Calculated properties

crystal & space group & theory & calculated least direct gap [eV] & density [g/cm³] & energy above competing phases [meV/atom] \\
\hline
In₂ZrS₄Cl₂ & P-3m1 & HSE06+D3 & 2.64 & 4.20 & 33 \\